compound  system  method  remark  isotropic ¹⁷O hyperfine coupling [MHz]  principal ¹⁷O hyperfine value (smallest in size) [MHz]  principal ¹⁷O hyperfine value (middle in size) [MHz]  principal ¹⁷O hyperfine value (largest in size) [MHz]
non-crystalline InGaZnO4  O atom (neighbours Ga at 1.80 Å (which has 4 O), Zn at 1.86 Å (4 O), In at 2.18 Å (6 O); 2.37 Å from the defect) at interstitial H (charge 0; as H on metal; nearest metals Zn at 1.9 Å, In at 2.7 Å, Ga at 2.9 Å, Ga at 3.2 Å and In at 3.2 Å)  HSE06 on r²SCAN geometries  a learned potential made the glass; the structure isn't a minimum in HSE06; this form is never the stable one in HSE06  -36.8  -13.6  -13.9  -82.8